Calculated properties

| compound | space group | system | theory | remark | result |
|---|---|---|---|---|---|
| bare Cu(111) | - | band of the antisymmetric Ru-C stretch of CH bonded to two C and Ru (2 modes per cell) at the reacting site after the step RuCp2 → Ru(C5H5)* + C5H5*, 0.9 nm² cell | r2SCAN+rVV10 | the product may have lower forms | average length of the stretching bonds 2.157 Å; bond-projected interatomic force constant in Cartesian coordinates 6.7 eV/Å²; contribution of the assigned motion to the band 74 % |
| gaseous IrCp(CO)(SMe2) | - | name: carbonyl(cyclopentadienyl)(dimethyl sulfide)iridium | binary-encounter-Bethe (BEB) theory on G0W0 levels//ωB97X-D3(BJ) | not checked against measurements | total cross section for ionization by electron impact at 8 eV 0.580 Å²; total cross section for ionization by electron impact at 10 eV 2.22 Å²; total cross section for ionization by electron impact at 12 eV 4.33 Å²; total cross section for ionization by electron impact at 15 eV 7.99 Å²; total cross section for ionization by electron impact at 20 eV 15.2 Å²; total cross section for ionization by electron impact at 30 eV 25.3 Å² |
| Al2Pt | Fm-3m | freestanding 3.15 nm (100) film, 21 atomic layers, Al-terminated on both sides, T = 300 K, transport along [011], projected onto atomic spheres | r2SCAN meta-GGA | - | relative contribution of atomic layer 7 from the top (aluminum) to the ballistic conductance 2.9 %; relative contribution of atomic layer 8 from the top (platinum) to the ballistic conductance 7.4 %; relative contribution of atomic layer 9 from the top (aluminum) to the ballistic conductance 2.8 %; relative contribution of atomic layer 10 from the top (platinum) to the ballistic conductance 7.3 %; relative contribution of atomic layer 11 from the top (aluminum) to the ballistic conductance 2.9 % |
| reaction Ti(NH2)Cp2* + H* → Ti(NH2)(Cp)* + CpH* on N/Ti-terminated TiN(100) | - | - | harmonic transition-state theory on r2SCAN+rVV10//rev-vdW-DF2 | the same calculation in rev-vdW-DF2 missed its lab check on barriers; the saddle is only one stage's, and another may be higher; the barrier may be far too high, as the path may not begin at the reactant's lowest pose; DFT didn't follow the whole path | log10 of the site-normalized forward rate constant in s⁻¹ at unit coverages, 200 °C -0.1; log10 of the site-normalized forward rate constant in s⁻¹ at unit coverages, 300 °C 2.1; log10 of the site-normalized forward rate constant in s⁻¹ at unit coverages, 400 °C 3.7; common logarithm of the rate constant of the back reaction in s⁻¹ per site, at 300 °C and unit coverages 6.5 |
| amorphous In-Ga-Zn oxide (In:Ga:Zn = 1:4:1) | - | O atom (bonded to 2 Ga and 1 Zn; 3.97 Å from the defect) at an O vacancy (charge 0; the missing O was bonded to 3 Ga; nearest metals Ga at 1.4 Å, Ga at 1.7 Å, Ga at 2.4 Å, Ga at 3.5 Å and In at 3.6 Å) | HSE06 on r2SCAN geometries | such values missed their lab check; a learned potential made the glass | C_Q (e²qQ/h) of ¹⁷O 5.71 MHz |
| T-phase (P42/nmc) HfO2 (101) film with 6 layers of metal ions and vacuum on both sides | - | indexed on a 3.6 × 3.6 × 5.2 Å cell, with 2 H2O taken up on each face, doped with 2 Al for Hf and 1 O vacancy per 45 Å² cell, dopants in the second cation layer at the face with the lower vacuum level before doping | r2SCAN+rVV10 | not checked against measurements; includes the doped film's leaving its phase | average effective coordination number of Al 4.7; average bond length around aluminum 1.869 Å; avg. Al partial charge (Bader) 2.51 e; shortest Al–Al distance 3.08 Å; separation of the closest Al–V_O pair 2.44 Å; mean change in the vectors of bonds distant from the dopant sites 0.22 Å |
| reduced-density amorphous InGaZnO4 (ρ = 5.53 g cm⁻³) | - | In atom (bonded to 5 O and 1 H; to 6 O without the defect; 2.10 Å from the defect) at an O vacancy with one H 2.6 Å away (charge -1; as H on metal; the missing O was bonded to 2 In and 1 Zn; the metals nearest to the vacant site are In at 1.5 Å, In at 1.9 Å, Zn at 3.3 Å, Zn at 3.4 Å and Zn at 3.5 Å) | LAK on r2SCAN geometries | such values missed their lab check, which had only other elements; a learned potential made the glass; the structure isn't a minimum in HSE06; metals trap two of the electrons, and in HSE06 such forms are almost never as stable as charge +1 | ¹¹⁵In nuclear quadrupole coupling constant (C_Q) 147 MHz |
| BAs | F-43m | sheared along [100] on (001), cell otherwise free to relax | r2SCAN meta-GGA | - | relative change in shear-plane spacing at 21% shear strain 3.3 %; relative change in shear-plane spacing at 24.5% shear strain 4.0 %; relative change in shear-plane spacing at 28% shear strain 4.9 %; relative change in shear-plane spacing at 31.5% shear strain 5.6 %; relative change in shear-plane spacing at 35% shear strain 6.5 %; relative change in shear-plane spacing at 37.2% shear strain 6.7 % |
| beta-Si3N4 | P63/m | Ge on Si's site next to Mg on Si's site, charge -1, spin 1/2, about Cs symmetry, nucleus: Mg with 4 N at 1.92 to 2.00 Å, part of the defect, 2.0 Å from the atom with the most spin | DD-PBE0 on HSE06 geometries | - | e²qQ/h for ²⁵Mg 10.0 MHz; atomic spin population (Voronoi partitioning) -0.001 electrons |
| hexagonal La2O3 | - | Ge(La)-Ge(La) pair, charge +1, spin 1/2, about C1 symmetry, nucleus: Ge with 3 O at 1.80 to 1.87 Å, part of the defect and with the most spin | r2SCAN on HSE06 geometries | this charge is never the stable one | ⁷³Ge NQCC (eQV_zz/h) -26.4 MHz; atomic spin population (Voronoi partitioning) 0.478 electrons |
| α-cristobalite SiO2(101) slab with 4.9 single Si–OH groups per square nanometer of surface | - | reaction Zn-O-H* + ZrCl4 → Zn-O-ZrCl3* + HCl (next cycle's ligand exchange; following O-H* + ZnMe2 → O-ZnMe* + CH4 and then O-ZnMe* + H2O → O-Zn(OH)* + CH4; the grafted Zn is bonded to one O and one OH of the surface), cell area 1.63 nm² | HSE06-D3(BJ)//r2SCAN+rVV10 | - | calculated thin-slab band gap with surface states for the starting surface 6.74 eV; E_HOMO (slab, vs. vacuum, before reaction) -8.38 eV; pre-reaction slab LUMO (vs. vacuum) -1.64 eV; calculated E_LUMO − E_HOMO of the thin slab in the TS configuration (surface states counted) 5.76 eV; calculated thin-slab band gap including surface states after the reaction and removal of any gaseous product 6.26 eV; E_HOMO − E_vac of the slab after the reaction step with any gaseous product removed -8.89 eV |
| antipolar orthorhombic (Pbca) Hf0.5Zr0.5O2 doped with 12.5 cat.% Gd, charge-compensated by oxygen vacancies on 3.12% of the O sites | - | epitaxial constraint: polar phase (001), biaxial strain +2%, orientation of lowest energy for this phase, 1 SQS, Hf14Zr14Gd4O62 | r2SCAN+rVV10 | - | mean atomic charge of Gd from Bader analysis 2.21 e; mean atomic charge of Hf from Bader analysis 2.72 e; mean atomic charge of Zr from Bader analysis 2.68 e; mean atomic charge of O from Bader analysis -1.36 e |